First-principles data

r2SCAN + Landauer transport run on H-doped (11-24)[1-100] symmetric tilt grain boundary in hcp Ru, solute in interstitial positions, 1.55 per nm² of boundary area (remark: this method missed its lab check on pure metals' clean boundaries; may not be converged) finished: segregation-induced change in GB specific resistance = -0.024 fΩ m², areal resistance = 0.719 fΩ m², mean reflection coefficient for electrons = 55.9 %, areal Landauer conductance = 0.7775 ×10¹⁵ S/m²
LAK + Landauer transport run on Mo on the Al site at the Σ3 (112)[1-10] symmetric tilt grain boundary of CsCl-type RuAl, solute concentration per unit boundary area: 1.15 nm⁻² (remark: the same calculation in r2SCAN missed its lab check on pure metals' clean boundaries; may not be converged) finished: segregation-induced change in GB specific resistance = 0.056 fΩ m², areal resistance = 0.753 fΩ m², mean reflection coefficient for electrons = 50.7 %, areal Landauer conductance = 0.6729 ×10¹⁵ S/m²
LAK + Landauer transport run on Cu at the Σ3 symmetric tilt GB (coherent twin, plane (112), axis [1-10]) in bcc Mo, Mo-site substitution, solute areal density 2.74 nm⁻² (remark: the same calculation in r2SCAN missed its lab check on pure metals' clean boundaries; may not be converged) finished: segregation-induced change in GB specific resistance = 0.144 fΩ m², areal resistance = 0.820 fΩ m², mean reflection coefficient for electrons = 48.6 %, areal Landauer conductance = 0.5925 ×10¹⁵ S/m²
LAK + Landauer transport run on Sc at the Σ9 symmetric tilt GB in fcc Cu with boundary plane (221) and tilt axis [1-10], Cu-site substitution, solute areal density 5.21 nm⁻² (remark: the same calculation in r2SCAN missed its lab check on pure metals' clean boundaries; the solute changed the boundary's structure; may not be converged) finished: segregation-induced change in GB specific resistance = 0.27 fΩ m², areal resistance = 0.524 fΩ m², mean reflection coefficient for electrons = 37.4 %, areal Landauer conductance = 0.7132 ×10¹⁵ S/m²